DFT results

MS1 predicts that tetragonal Sn<sub>4</sub>PbS<sub>5</sub> in I4, No. 79 (remark: doubtful: it includes the strain energy of another functional's geometry) has a formation energy of -0.35 eV per atom. DFT-PBEsol predicts that trigonal Pb<sub>3</sub>SSe<sub>2</sub> in P-3m1, No. 164 has a formation energy of -0.54 eV per atom. PET-MAD-S 1.6 (machine-learned potential) predicts that monoclinic Bi<sub>3</sub>SnAsS<sub>7</sub> in Cm, No. 8 has a formation energy of -0.35 eV per atom. SevenNet-l3i5 (machine-learned potential) predicts that In2AsPS6 in Imm2 has a formation energy of -0.14 eV per atom. DFT-PBEsol gives orthorhombic Ga<sub>2</sub>InZn<sub>9</sub>Ca<sub>3</sub> in Fmm2, No. 42 a formation energy of -0.26 eV per atom. DFT-PBEsol predicts that tetragonal Pd<sub>4</sub>Mo<sub>4</sub>V<sub>3</sub>Ti in I4mm, No. 107 has a formation energy of -0.23 eV per atom. PET-OMAD-S (machine-learned potential) predicts that tetragonal RhTa<sub>2</sub> in I4/mcm, No. 140 has a formation energy of -0.30 eV per atom. SCAN+rVV10 gives tetragonal ordered Sr<sub>0.8</sub>Ca<sub>0.2</sub>O in I4/m, No. 87 (remark: doubtful: it includes the strain energy of another functional's geometry) a formation energy of -3.12 eV per atom. DFT-HSE06 gives HfNi2As2 in P-3m1 (remark: doubtful: it includes the strain energy of another functional's geometry) a formation energy of -0.67 eV per atom. r²SCAN+SOC predicts that orthorhombic ordered InP<sub>0.5</sub>As<sub>0.25</sub>Sb<sub>0.25</sub> in Amm2, No. 38 (remark: doubtful: it includes the strain energy of another functional's geometry) has a formation energy of -0.31 eV per atom. DFT-HSE06 gives orthorhombic HgBa<sub>2</sub>As<sub>2</sub> in Cmc2<sub>1</sub>, No. 36 a formation energy of -1.05 eV per atom. DFT-PBEsol gives orthorhombic Cu<sub>4</sub>Ti<sub>3</sub>Si<sub>4</sub> in Immm, No. 71 a formation energy of -0.50 eV per atom. DFT-r2SCAN gives monoclinic Sr<sub>6</sub>TeS<sub>4</sub>Se in C2/m, No. 12 a formation energy of -2.35 eV per atom. PET-MAD-S 1.6+D3(BJ) (machine-learned potential) gives Te2As2Se in R-3m a formation energy of -0.06 eV per atom. DFT-PBEsol gives monoclinic ordered Ba<sub>0.5</sub>Sr<sub>0.5</sub>ZrAs<sub>2</sub>O<sub>8</sub> in C2/m, No. 12 a formation energy of -2.18 eV per atom. DFT-HSE06 gives rhombohedral rubidium hexafluorobismuthate in R-3, No. 148 (remark: doubtful: it includes the strain energy of another functional's geometry) a formation energy of -2.25 eV per atom. vdW-DF-C09 predicts that orthorhombic AlCu<sub>2</sub>Ag in Pmmn, No. 59 has a formation energy of -0.10 eV per atom. DFT-PBEsol gives monoclinic Cd<sub>3</sub>PbSe<sub>2</sub>S<sub>2</sub> in Cm, No. 8 a formation energy of -0.52 eV per atom. DFT-PBEsol predicts that tetragonal SnInLa<sub>4</sub>Ge<sub>4</sub> in P4/m, No. 83 has a formation energy of -0.83 eV per atom. SevenNet-l3i5+D3(BJ) (machine-learned potential) predicts that SiSbS3 in R-3 has a formation energy of -0.50 eV per atom. MACE-MPA-0 (machine-learned potential) predicts that tetragonal Fe<sub>4</sub>ScP<sub>2</sub> in P4<sub>2</sub>/mnm, No. 136 has a formation energy of -0.70 eV per atom. DFT-PBEsol gives Rb3ErP2O8 in P-3m1 a formation energy of -2.58 eV per atom. r²SCAN+D3(BJ)-ATM+SOC predicts that SrPdP in P-6m2 has a formation energy of -1.13 eV per atom. DFT-r2SCAN predicts that orthorhombic AlGa<sub>2</sub>NiRu<sub>2</sub>Ti<sub>3</sub> in Amm2, No. 38 has a formation energy of -0.62 eV per atom. MACE-MPA-0 (machine-learned potential) gives ScHf2Si2 in P4/mbm a formation energy of -0.77 eV per atom. rVV10 predicts that GeSSe in Pccm has a formation energy of -0.26 eV per atom. MACE-MPA-0 (machine-learned potential) gives monoclinic ordered AlAs<sub>0.5</sub>Sb<sub>0.5</sub> in Pm, No. 6 a formation energy of -0.29 eV per atom. DFT-PBEsol gives orthorhombic AuCu<sub>2</sub>RuLa<sub>4</sub> in Pmm2, No. 25 a formation energy of -0.30 eV per atom. PET-OMAD-S (machine-learned potential) predicts that monoclinic AlGaSTe<sub>2</sub> in Cc, No. 9 has a formation energy of -0.49 eV per atom. DFT-r2SCAN gives rhombohedral ScRbTe<sub>2</sub> in R-3m, No. 166 a formation energy of -1.48 eV per atom. MACE-MPA-0 (machine-learned potential) gives hexagonal Cu<sub>2</sub>V in P6/mmm, No. 191 a formation energy of 0.12 eV per atom. PET-OMAD-S (machine-learned potential) predicts that cubic BiAg<sub>6</sub>PSe<sub>8</sub> in F-43m, No. 216 has a formation energy of 0.00 eV per atom.